Computed values

formula  symmetry  method  remark  result
Mo<sub>4</sub>S<sub>6</sub>SeTe  P1, triclinic  HSE06+D3  -  density 5.719 g/cm³; mean distance to the nearest neighbour 2.415 Å; lattice constant a 6.373 Å; lattice constant b 6.373 Å; lattice constant c 6.702 Å; mean distance from Te to its 3 nearest neighbours 2.679 Å
Ba<sub>3</sub>H<sub>4</sub>S<sub>2</sub>Sr  Cm, monoclinic  r2SCAN  -  density 3.820 g/cm³; mean distance to the nearest neighbour 2.734 Å; lattice constant a 16.38 Å; lattice constant b 4.435 Å; lattice constant c 7.686 Å; β of the conventional cell 117.9 °
HfLi<sub>4</sub>Pb<sub>4</sub>Rh<sub>4</sub>Ti<sub>3</sub>  P-43m, cubic  HSE06  -  density 10.27 g/cm³; mean distance to the nearest neighbour 2.727 Å; lattice constant a 6.359 Å; mean distance from Hf to its 8 nearest neighbours 2.797 Å; mean distance from Ti to its 8 nearest neighbours 2.739 Å
Ta4NbMo2  Cmmm  r2SCAN  -  density 13.47 g/cm³; mean distance to the nearest neighbour 2.691 Å; lattice constant a 5.148 Å; lattice constant b 8.963 Å; lattice constant c 5.391 Å; mean distance from Nb to its 4 nearest neighbours 2.584 Å
CsKIn3  I4/mmm  PBEsol  -  density 4.591 g/cm³; mean distance to the nearest neighbour 3.213 Å; lattice constant a 6.800 Å; lattice constant c 16.16 Å; mean distance from Cs to its 12 nearest neighbours 4.030 Å; mean distance from K to its 12 nearest neighbours 4.043 Å
Ag<sub>3</sub>Al<sub>2</sub>B<sub>2</sub>NaS<sub>8</sub>  C2, monoclinic  PBEsol  -  density 3.809 g/cm³; mean distance to the nearest neighbour 2.125 Å; lattice constant a 7.856 Å; lattice constant b 9.585 Å; lattice constant c 7.858 Å; β of the conventional cell 90.02 °
Cs2UI2Br4  I4/mmm  PBEsol  -  density 4.967 g/cm³; mean distance to the nearest neighbour 3.071 Å; lattice constant a 7.948 Å; lattice constant c 11.40 Å; mean distance from Br to its nearest neighbour 2.739 Å; mean distance from I to its nearest neighbour 2.995 Å
Ti-Co-Ir-Pt compound Ti<sub>2</sub>Co<sub>3</sub>IrPt<sub>2</sub>  C2/m, monoclinic  r2SCAN  doubtful  density 13.15 g/cm³; mean distance to the nearest neighbour 2.659 Å; lattice constant a 9.186 Å; lattice constant b 5.360 Å; lattice constant c 5.330 Å; β of the conventional cell 124.6 °
Co<sub>2</sub>Ir<sub>3</sub>NiY<sub>6</sub>Zn<sub>3</sub>  Imm2, orthorhombic  r2SCAN  -  density 8.575 g/cm³; mean distance to the nearest neighbour 2.624 Å; lattice constant a 8.259 Å; lattice constant b 12.44 Å; lattice constant c 5.588 Å; mean distance from Co to its 10 nearest neighbours 2.824 Å
Hf-Pt-Pb compound HfPt<sub>2</sub>Pb  P4/mmm, tetragonal  r2SCAN  -  density 16.91 g/cm³; mean distance to the nearest neighbour 2.923 Å; mean distance from Hf to its 12 nearest neighbours 3.028 Å; mean distance from Pt to its 12 nearest neighbours 3.028 Å
Y-Al-Zn compound Y<sub>4</sub>AlZn<sub>5</sub>  Amm2, orthorhombic  r2SCAN  -  density 5.462 g/cm³; mean distance to the nearest neighbour 2.756 Å; lattice constant a 4.421 Å; lattice constant b 3.655 Å; lattice constant c 26.70 Å; mean distance from Al to its 2 nearest neighbours 2.540 Å
Cu4Cd2HfSnS8  Amm2  HSE06  -  density 4.988 g/cm³; mean distance to the nearest neighbour 2.378 Å; lattice constant a 7.959 Å; lattice constant b 7.958 Å; lattice constant c 10.86 Å; mean distance from Sn to its 4 nearest neighbours 2.415 Å
Ba<sub>3</sub>Ga<sub>3</sub>Mn<sub>3</sub>Pd<sub>2</sub>Pt  Cm, monoclinic  r2SCAN  -  density 6.624 g/cm³; mean distance to the nearest neighbour 2.748 Å; lattice constant a 7.763 Å; lattice constant b 13.45 Å; lattice constant c 6.293 Å; β of the conventional cell 114.3 °
MgCuAgI4  I-4  HSE06  -  density 4.594 g/cm³; mean distance to the nearest neighbour 2.693 Å; lattice constant a 6.418 Å; lattice constant c 12.35 Å; mean distance from Cu to its 4 nearest neighbours 2.649 Å; mean distance from Ag to its 4 nearest neighbours 2.863 Å
ZnInGaSnN4  Pm  PBEsol  -  density 6.567 g/cm³; mean distance to the nearest neighbour 1.999 Å; lattice constant a 4.726 Å; lattice constant b 3.362 Å; lattice constant c 6.758 Å; β of the conventional cell 90.02 °
ordered AlAs<sub>0.25</sub>Sb<sub>0.75</sub>  I-42m, tetragonal  r2SCAN  -  density 4.101 g/cm³; mean distance to the nearest neighbour 2.558 Å; lattice constant a 6.057 Å; lattice constant c 12.10 Å; mean distance from Al to its 4 nearest neighbours 2.624 Å